DFT results

With r²SCAN+rVV10, we obtain for C<sub>24</sub>H<sub>20</sub>Cd<sub>2</sub>Cl<sub>2</sub>N<sub>12</sub>O<sub>2</sub> in P-1 a CBM effective mass of 3.80 m_e.
With r2SCAN, we obtain for β-LiNaSO<sub>4</sub> a density of states effective mass for electrons of 0.57 m_e, a N<sub>c</sub> at 300 K of 1.1e+19 cm⁻³, a CB1–CB2 separation of 1.36 eV, a m<sub>h</sub> of 34 m_e, a density of states effective mass of holes of 22 m_e and a valence-band effective DOS at 300 K of 2.7e+21 cm⁻³.